compound; symmetry; case; theory; remark; result
ordered ZnSe0.2Te0.8; R-3m; -; PBEsol; doubtful; density of states within about 0.2 eV of the Fermi level 0.383 states/eV per atom
Sr2CuZn; R3m; -; HSE06+D3(BJ); -; theoretical band gap 0.00 eV
K2CdZrO4; I-4; on the lattice of K2CdTiO4; G0W0+BSE; -; "binding energy of the lowest direct exciton 0.788 eV; energy of the lowest bright exciton 4.717 eV; refractive index at 589 nm with excitons 1.851"
Nb3Pd; Pm-3n; -; r²SCAN; -; volume 17.3 Å³ per atom